Calculated properties

Formula & Space group & Theory & Remark & Energy relative to the composition-weighted average of In₃AlP₃As and Sb₃AlP₃As in their Amm2 forms [meV/atom] \\
\hline
In₂SbAlP₃As & Pm, No. 6 & LDA & doubtful: it includes the strain energy of another functional's geometry & 99.25 \\